Computed values

Compound & Space group & Method & Result \\
\hline
titanium tin carbide Ti$_6$Sn$_2$C & P-3m1 & r²SCAN & resistivity times mean free path along worst axis 79.4 ×10⁻¹⁶ Ω m² \\
iron palladium arsenide Fe$_2$Pd$_8$As & C2/m & r²SCAN & resistivity times mean free path along worst axis 19.5 ×10⁻¹⁶ Ω m²; spin polarisation of current 47 % \\
scandium selenide Sc$_3$Se & Pnma & r²SCAN & resistivity times mean free path along worst axis 209 ×10⁻¹⁶ Ω m² \\
Ti$_2$Fe$_3$Al intermetallic & P6$_3$/mmc & r²SCAN & resistivity times mean free path along worst axis 26.1 ×10⁻¹⁶ Ω m²; spin polarisation of current 36 % \\